Simulation summary

Q: What does PBEsol give for trigonal CaMgAg2Al2 (P-3m1)?
A: The ΔEf is -0.24 eV per atom.

Q: What does SevenNet-0 (machine-learned potential) give for orthorhombic HfZrTi6N8 (Fmmm)?
A: The ΔEf is -1.77 eV per atom.

Task: estimate the rev-vdW-DF2 result for triclinic PbTa2O2F8 (P-1).
Answer: ΔEf -3.01 eV per atom

Task: estimate the HSE06 result for trigonal Ca3Ga3Si2TaO14 (P321).
Answer: ΔEf -2.80 eV per atom

Task: estimate the MACE-MPA-0 (machine-learned potential) result for hexagonal Ca3Hg3As2Sb (P-62m).
Answer: ΔEf -0.60 eV per atom

Q: What does r2SCAN give for Sc3In2Ga2N7 (R3m)?
A: The ΔEf is -0.95 eV per atom.

Q: What does RPA@r2SCAN give for RuCuZn2 (R-3m)?
A: The ΔEf is -0.02 eV per atom.

Task: estimate the r2SCAN result for monoclinic AuSi4As2 (C2/m).
Answer: ΔEf 0.18 eV per atom

Task: estimate the GAM result for tetragonal Sn2Ge2SSe3 (I4/mmm).
Answer: ΔEf -0.15 eV per atom

Q: What does PBEsol give for GdLa3O (P4/mmm)?
A: The ΔEf is -1.18 eV per atom.

Task: estimate the HSE06 result for trigonal PtIrCu2Al6 (P3m1) (remark: doubtful: it includes the strain energy of another functional's geometry).
Answer: ΔEf -0.71 eV per atom

Task: estimate the HSE06 result for triclinic V9Se8 (P1).
Answer: ΔEf -0.80 eV per atom

Q: What does BEEF-vdW give for cubic InCr4NiSe8 (F-43m) (remark: doubtful: it includes the strain energy of another functional's geometry)?
A: The ΔEf is -0.48 eV per atom.

Task: estimate the TM result for tetragonal LiNi2Al (P4/mmm) (remark: doubtful: it includes the strain energy of another functional's geometry).
Answer: ΔEf -0.29 eV per atom

Q: What does r2SCAN give for trigonal Zr3TaSi2 (P-3m1)?
A: The ΔEf is -0.52 eV per atom.

Task: estimate the r2SCAN result for monoclinic FeBi2F8 (C2/m).
Answer: ΔEf -2.52 eV per atom

Task: estimate the mBEEF result for orthorhombic TiSnTe4 (Cmc2_1) (remark: doubtful: it includes the strain energy of another functional's geometry).
Answer: ΔEf -0.42 eV per atom

Task: estimate the PBEsol result for tetragonal BaAgSeF (P4/nmm).
Answer: ΔEf -2.08 eV per atom

Task: estimate the LDA result for tetragonal BeCu2GeSe4 (I-4).
Answer: ΔEf -0.38 eV per atom

Task: estimate the r2SCAN+D3(BJ) result for C8O4S2 (Pnnm).
Answer: ΔEf -0.13 eV per atom

Task: estimate the vdW-DF2 result for C10H4Cl2N4Se4 (P21/c) (remark: doubtful: it includes the strain energy of another functional's geometry).
Answer: ΔEf 0.09 eV per atom

Task: estimate the r2SCAN result for Cr3Au7 (C2/m) (remark: not the ground state).
Answer: ΔEf -0.04 eV per atom

Task: estimate the optB88-vdW result for MgHgSe2 (C2/c) (remark: doubtful: it includes the strain energy of another functional's geometry).
Answer: ΔEf -0.69 eV per atom

Task: estimate the r2SCAN result for monoclinic WPSe5 (C2/c).
Answer: ΔEf -0.08 eV per atom

Task: estimate the PET-MAD-S 1.6 (machine-learned potential) result for Ga4PBi3 (R3m).
Answer: ΔEf -0.05 eV per atom

Task: estimate the HSE06 result for orthorhombic Co3Pd (Pmmn) (remark: doubtful: it includes the strain energy of another functional's geometry).
Answer: ΔEf -0.10 eV per atom

Task: estimate the HSE06 result for tetragonal ZrRhAs (P4/nmm).
Answer: ΔEf -0.62 eV per atom

Q: What does HSE06 give for orthorhombic Y2AuCu (Pmc2_1)?
A: The ΔEf is -0.60 eV per atom.

Q: What does SOGGA give for monoclinic Sn3SeTe2 (C2/c)?
A: The ΔEf is -0.33 eV per atom.

Q: What does PET-OMat-S (machine-learned potential) give for Hf3TaC2N2 (R-3m)?
A: The ΔEf is -1.36 eV per atom.

Task: estimate the HSE06 result for BaZnHgGa2 (Imm2).
Answer: ΔEf -0.38 eV per atom

Q: What does r2SCAN give for PbZn4Se5 (I4/mmm)?
A: The ΔEf is -0.46 eV per atom.